Computed values

1. HoCoSn [#62]: r2SCAN (remark: 4f moments left out) magnetic polarization J 0.00 T, magnitude of the spin polarization at the Fermi level 0.00 %, energy by which FM order is favored over the best competing order -62 meV per magnetic atom
2. Cs<sub>2</sub>TlMoF<sub>6</sub> [#225]: r2SCAN+U (remark: the magnetic order is undecided) magnetic polarization J 0.17 T, energy by which FM order is favored over the best competing order 0.0 meV per magnetic atom